Calculated properties

Calculations on the (11-20) surface plane of CdO (cadmium monoxide) [P63/mmc] (9.6 Å thick film) with r2SCAN+D4+SOC (remark: doubtful: it includes the strain energy of another functional's geometry) yield an E_surf of 1.08 J/m^2. In the lab, CdO (Fm-3m) shows a mean surface energy of 0.5 J/m² (rough surface enthalpy from heat of dissolution of powder, heat of solution calorimetry).

With DFT (r2SCAN), we obtain for WMn4Ru [F-43m] a lattice parameter a of 6.570 angstrom.

Calculations on a neutral S vacancy in a sheet of WSTe (36-atom cell) with DFT (r2SCAN) yield an electron affinity (EA) of 4.12 eV.

With DFT (r2SCAN), we obtain for the (100) surface of Ba2Cu4Zn5 [C2/m] (5.1 Å film) a nearest-neighbor distance averaged over all atoms of 2.650 angstrom, a geometric slab thickness excluding atomic radii of 4.191 angstrom and a shortest interatomic contact of 2.400 angstrom.

Calculations on Ag2Pd2Zn [I4/mmm] with DFT-LDA yield an electronic density of states near the Fermi level (within about 0.4 eV) of 0.268 states/eV per atom.

With DFT (r2SCAN), we obtain for Co substituting for Ni (4-fold site) in Sr2IrNi3Sn4 [P-4m2] (1 in 12) a lattice parameter a of 4.434 angstrom, a lattice parameter c of 10.67 angstrom, an average distance from the dopant site to its 4 nearest neighbors of 2.605 angstrom and a lattice volume change on a per-atom basis of -0.294 %.

Calculations on CaFeO5Sb [C2/c] with PBEsol+DMFT yield a highest long-lived on-site d-electron moment in the paramagnetic (PM) phase of 4.665 μ_B and a maximum equal-time d-shell moment of 4.696 μ_B.

Calculations on N_i⁰ in S6Sc5Y [C2/m] (36-atom simulation cell, with respect to the elemental phases) with DFT (PBEsol) yield a formation enthalpy of 0.36 eV.

Calculations on the (010) surface plane of Ca2O3Zn [Immm] (14.0 Å thick film) with DFT (r2SCAN) yield an electron affinity (EA) of 1.30 eV.

Calculations on the (11-20) surface plane of Cd4STe4Zn [R3m] (8.9 Å thick film) with hybrid DFT (HSE06) yield an electron affinity (EA) of 3.66 eV.

Calculations on V_At⁰ in AtCl5La2 [Pm] (periodic cell with 32 atoms) with DFT (PBEsol) yield a net μ_spin per cell of 1 μ_B and a largest local magnetic moment (spin contribution) of 0.150 μ_B.

Calculations on V_As⁰ (next to 1 B) in As3B4Ga2Sb3 [P3m1] (periodic cell with 36 atoms) with r2SCANh (remark: doubtful) yield a calculated largest Eg near the Fermi energy of 0.289 eV, a calculated ε(lowest unoccupied) − ε(highest occupied) of 0.289 eV and a net μ_spin per cell of 1 μ_B.

With PET-OMat-S (machine-learned potential), we obtain for Cu2GaPdSc4 [R-3m] a c44 of 35.06 GPa, a ν (Hill average) of 0.315, a polycrystalline P-wave velocity of 5.026 km s⁻¹, a S-wave velocity of the polycrystalline material of 2.613 km s⁻¹ and a Debye temperature from elastic constants of 332.5 K.

Calculations on S3Sr2Y [P-3m1] with HSE12s+SOC yield an electronic density of states near the Fermi level (within about 0.4 eV) of 0.233 states/eV per atom.

Calculations on RhSc4Zr [C2/m] with PET-OMat-S (machine-learned potential) yield a lowest ω_opt(Γ) (< 0 if imaginary) of 60.88 cm⁻¹.

With B1WC, we obtain for Hf_Ca in ilmenite-type calcium metastannate (on 1 of 6 sublattice sites) a calculated ε(lowest unoccupied) − ε(highest occupied) of 1.516 eV.

Calculations on Si_O (site 1 of 3) in Ta2O5 (ditantalum pentoxide) [Pmmn] (5% Si doping) with HSE12s yield a calculated largest Eg near the Fermi energy of 1.734 eV and a calculated ε(lowest unoccupied) − ε(highest occupied) of 0.854 eV. Experimentally, undoped Ta2O5 (phase not stated) has a band gap of 3.9 eV.

With DFT (PBEsol), we obtain for the (110) surface of ZrTi2Fe3 [P4/mmm] (6.3 Å film) a nearest-neighbor distance averaged over all atoms of 2.495 angstrom, a geometric slab thickness excluding atomic radii of 4.724 angstrom and a shortest interatomic contact of 2.409 angstrom.

With hybrid DFT (HSE06), we obtain for the (101) surface of Ta2Ge [I4/mcm] (4.0 Å film) a calculated energy band gap of 0.00 eV. In experiments on bulk Ta2Ge (phase not stated), the band gap is 0 eV (a metal, no gap).

Calculations on Ta_Sr in LaSi4Sr [I-4m2] (on 1 of 9 sublattice sites) with hybrid DFT (HSE06) yield an electronic density of states near the Fermi level (within about 0.4 eV) of 0.284 states/eV per atom.

Calculations on BaO8Tl2W2 [R-3m] with DD-RSH-CAM yield a calculated energy band gap of 6.11 eV.

Calculations on the (100) surface plane of Cd3S3Se2Zn2 [Imm2] (8.1 Å thick film) with r2SCAN+rVV10 yield an ionisation energy of 5.99 eV.

Calculations on V_Si⁰ (5-fold site) in Al4Ba2GeSi3 [P-4m2] (30-atom simulation cell, with respect to the elemental phases) with DFT-LDA (remark: doubtful: it includes the strain energy of another functional's geometry) yield a formation enthalpy of 1.96 eV.

With DFT (PBEsol), we obtain for V_Pt⁰ in InPtZr6 [Pm-3] (periodic cell with 32 atoms) an electronic density of states near the Fermi level (within about 0.4 eV) of 1.049 states/eV per atom.

With HSE06+D3(BJ), we obtain for a 2D slab of GeI2La2 [P-3m1] (2L) a calculated energy band gap of 0.72 eV.

Calculations on the (100) surface of CaNiAsN [P4/nmm] (3.7 Å film) with rVV10 yield an electron work function of 3.45 eV.

Calculations on the (100) surface of CsTiSeS2 [P-1] (21.5 Å film) with hybrid DFT (HSE06) yield an electron affinity (EA) of 3.73 eV.

Calculations on TaRuFeAl [F-43m] with rMS-RPBEl yield an electron effective mass m* of 0.21 m₀.

Calculations on AgAs2K2LiRb2 [P-1] with hybrid DFT (HSE06) (remark: doubtful: it includes the strain energy of another functional's geometry) yield a mixing energy relative to RbKLiAs and RbKAgAs in the P21/m structure of -9.835 meV atom⁻¹.

With HISS, we obtain for a neutral Al-on-Zn antisite (site 1 of 2) in Zr4Zn3Al [P4/mmm] (32-atom cell) an electronic density of states near the Fermi level (within about 0.4 eV) of 0.510 states/eV per atom.

Calculations on the (10-10) surface plane of B8 aluminum monophosphide (15.5 Å thick film) with DFT-LDA yield an electronic density of states near the Fermi level (within about 0.2 eV) of 0.240 states/eV per atom.

Calculations on Co_Pd in Ba4P2Pd [I-42d] (on 1 of 4 sublattice sites) with DD-RSH-CAM (remark: doubtful) yield a net μ_spin per cell of 1 μ_B.